Task: estimate the DFT (r2SCAN) result for the scandium tin sulfide Sc2SnS4 [Pnma].
Answer: volume 21.6 Å^3/atom

Task: estimate the r2SCAN+rVV10 result for Mg2CrBi [P-1].
Answer: volume 23.5 Å^3/atom

Q: What does DFT (r2SCAN) give for the La-Nb-Ag compound La2NbAg [Fm-3m]?
A: The site magnetic moment (max.) is 2.02 Bohr magnetons, the magnetization is 0.00 T, the magnitude of the spin polarization at the Fermi level is 0.00 % and the energy gain of the FM state over the most stable alternative spin configuration is -22 meV per magnetic atom.

Task: estimate the diffusion Monte Carlo on cohesion (with LDA's fixed nodes) result for (NH4)2KSiF7 [P2_12_12_1].
Answer: DMC atomization energy per atom 4.00 eV atom⁻¹